Computed values

r2SCAN meta-GGA gives neutral Pt on the Pd site (site 1 of 2) in CrPtPd6 in P4/mmm (32-atom supercell) a mean outward shift of the defect site's first shell of neighbours of -0.002 Å and a largest shift of a host atom of 0.015 Å.
DFT (PBEsol) predicts that a neutral vacant S site (next to 1 Cr, 1 Mg and 2 Mn) in Mg2CrMn3S8 in R-3m (28-atom supercell) has a mean outward shift of the defect site's first shell of neighbours of -0.099 Å and a largest shift of a host atom of 0.573 Å.